Crystal, Symmetry, System, Functional, Lowest optical phonon at the zone centre (negative if imaginary) [cm⁻¹]
Al4PAs3, Cm, -, PBE+D3(BJ), 73.76
Pb2ZrSnO6, P4/mmm, -, SevenNet-0 (machine-learned potential), -120.4
4H-zinc monosulfide, -, -, PBEsol, 56.82
purple plague (gold dialuminide), Fm-3m, uniaxial [001] strain of +1.5%, PET-OMat-S (machine-learned potential), 204.9